{"compound": "amorphous InGaZnO4", "system": "reaction Ga-O + NH3 → Ga-NH2 + H-O of one molecule with one Ga-O bond, at one 1.84 Å bond picked as typical, with the attacked Ga bonded to 4 O, and the leaving O to 2 Ga and 1 Zn at angles of 118° and 122° to the bond", "method": "rev-vdW-DF2 on r²SCAN+rVV10 geometries", "remark": "barely checked against measurements; a learned potential made the glass; other bonds change too; probably about 0.2 eV too low, to judge by coupled cluster on molecules; the search is unsure in glasses with a metal; the attacked bond doesn't fully break", "transition-state energy relative to the gas-phase molecule and pristine glass [eV]": 2.28}
{"compound": "(2×1)-reconstructed Si(100) carrying one Br on every dimer atom", "system": "etch step (*Si)2(*SiBr)SiBr + Cl(g) → (*Si)2SiBrCl + *SiBr• (Cl• breaking the Si-Si dimer bond), 1.18 nm² surface cell", "method": "HSE06-D3(BJ)//r²SCAN+rVV10 with a ωB97M-V cluster correction", "remark": "r2SCAN+rVV10 missed its lab check on barriers; a barrierless path may exist; semilocal DFT tends to lower or remove radicals' barriers; without the halogen atom's spin-orbit coupling", "transition state energy with respect to the separated reactants [eV]": 0.23}
{"compound": "SnO₂ in non-crystalline form", "system": "reaction Sn-O + CH3OH → Sn-OCH3 + H-O of one molecule with one Sn-O bond, for cleavage of one 2.09 Å bond chosen for its low final-state energy, with attack on Sn bound to 6 O and the leaving O bridging 3 Sn at 106° and 124° to the cleaved bond", "method": "PBE0-D3(BJ) on r²SCAN+rVV10 geometries", "remark": "barely checked against measurements; a learned potential made the glass; probably about 0.2 eV too low, to judge by coupled cluster on molecules; the search is unsure in glasses with a metal; a higher saddle may lie on the way", "transition-state energy relative to the gas-phase molecule and pristine glass [eV]": 1.62}
{"compound": "hydrogen-covered (111) surface of silicon", "system": "reaction Cl(g) + H* → HCl(g) (abstraction by a radical) at a surface Si atom, 1.15 nm² supercell", "method": "rev-vdW-DF2//r²SCAN+rVV10", "remark": "r2SCAN+rVV10 missed its lab check on barriers; a lower path may exist; a state is metallic, and so sensitive to the k-mesh; other bonds change too", "TS energy relative to isolated reactants [eV]": -1.03, "activation barrier for the reverse reaction, starting from the adsorbed products [eV]": 0.34}